formula & symmetry & system & method & remark & result \\
\hline
gas-phase dissociative electron attachment e⁻ + TeCl(OMe) → Te(OMe)⁻ + Cl & - & - & r²SCAN-D4//ωB97X-D3(BJ) & not checked against measurements & minimum energy thermochemically required for the reaction at 0 K 0.95 eV \\
silicon nitride wet-etch step in which two HF molecules cleave the Si-N bond of the model cluster SiF3-NHSiH3 in water & - & 1 M pre-complexed etchant, +3 explicit H2O, associative route & ωB97M-V/C-PCM//B3LYP-D4 & this method missed its lab check; no saddle was found, so a constrained structure stands in for it & Gibbs free energy of the fourth transition state (Si-N bond cleavage) relative to the separated reactants at 25 °C -4.9 kJ/mol \\
dissociation of adsorbed HF into adsorbed F and H on the Ni-terminated δ-Ni2Si(100) surface (lattice parameters b < a < c) & - & - & harmonic transition-state theory on rev-vdW-DF2 & this method missed its lab check on barriers & log10 of the forward rate constant in s⁻¹ at 200 °C 8.0; log10 of the forward rate constant in s⁻¹ at 300 °C 8.6; log10 of the forward rate constant in s⁻¹ at 400 °C 9.1; log10 kb (s⁻¹ per site, unit coverages) at 300 °C 1.9; common logarithm of the reaction probability per molecule striking the surface from the gas at 300 °C -3.3 \\
GaAs & F-43m & under a constant hydrostatic pressure of 4 GPa, in tension along [100], other stresses relaxed, stress and strain counted from the hydrostatic state & DFT (PBEsol) & - & true stress at 15% tensile strain 14.0 GPa; true stress at 17.5% tensile strain 16.0 GPa; true stress at 20% tensile strain 17.7 GPa; true stress at 22.5% tensile strain 18.8 GPa; true stress at 25% tensile strain 19.8 GPa; true stress at 27.5% tensile strain 20.2 GPa \\